Simulation summary

In-Ga-Zn oxide (amorphous, 2:3:1 metal atomic ratio), Ga atom (bonded to 4 O; 3.90 Å from the defect) at interstitial H (charge +1; as a hydroxyl; nearest metals Ga at 2.4 Å, Ga at 2.5 Å, In at 2.7 Å, Ga at 2.9 Å and Ga at 3.0 Å)
functional: DFT (r2SCAN)
remark: such values missed their lab check; a learned potential made the glass
quadrupole coupling C_Q of ⁷¹Ga: 17.0 MHz
field-gradient asymmetry η: 0.74

clean Cu(111) surface, surface Cu atom (bonded to 9 Cu, and to W of the adsorbate; 0.1 Å above the adsorbate-free surface's top heavy atom; one of 3 alike) beside the adsorbed product of the step WCl4* → WCl3* + Cl* (earlier: WCl5 dissociates at its bond to Cl), coverage 1.14 per nm²
functional: r²SCAN on r²SCAN+rVV10 geometries
remark: the product may have lower forms
Bader charge of Cu (ground state): 0.06 e
Bader charge of Cu (with the core hole, counting its charge): 0.56 e
range of the initial-state Cu 2p3/2 shifts over the like atoms (highest less lowest): 0.39 eV

4H-carborundum, silicon-site zinc (Zn_Si), 4H polytype, hexagonal (h) Si site, charge -1, 1 unpaired electron, no free-carrier scattering, 1e20 defects/cm³, averaged over directions
functional: r²SCAN + T-matrix and Boltzmann transport
remark: this method missed its lab check on dopants that give free carriers; the defect's scattering is probably a little low; leaves out scattering by the defect's spin or reorientation; rough, as its electronic state depends on the k-points
lattice thermal conductivity at 300 K (free paths limited by boundaries to 20 nm): 24.1 W/(m K)
lattice thermal conductivity at 300 K (free paths limited by boundaries to 100 nm): 49.1 W/(m K)
lattice thermal conductivity at 300 K (free paths limited by boundaries to 1000 nm): 84.4 W/(m K)

stibnite diantimony trisulfide, phosphorus at an interstitial site (P_i), in the growth that favours it most, with chemical potentials relative to the elements of 0 eV for P
functional: r²SCAN+rVV10 with HSE06 band edges
remark: a lower state may be missing; not checked against measurements
formation energy with Fermi level at valence band top (charge +4): -2.03 eV
formation energy with Fermi level at valence band top (charge +3): -1.67 eV
formation energy with Fermi level at valence band top (charge +1): 0.25 eV
formation energy with Fermi level at valence band top (charge 0): 1.65 eV
formation energy with Fermi level at valence band top (charge -1): 2.35 eV
formation energy with Fermi level at valence band top (charge -2): 4.46 eV